[DFT-r2SCAN] W₆Ga₂KN₉ (P-6): bulk modulus B0 = 162 GPa
[r2SCAN+rVV10] BiBa₅I₅ (C2/m): total magnetic moment per atom = 0.0 μB per atom